DFT results

a-InGaZnO4 (low density, 5.53 g/cc), O atom (bonded to 3 Ga; 2.83 Å from the defect) at interstitial H (charge +1; as a hydroxyl; nearest metals Ga at 2.4 Å, In at 2.7 Å, Ga at 2.8 Å, Zn at 2.9 Å and In at 3.5 Å) by r²SCAN (remark: such values missed their lab check; a learned potential made the glass) → ¹⁷O quadrupolar coupling constant C_Q -4.16 MHz, η (EFG) 0.87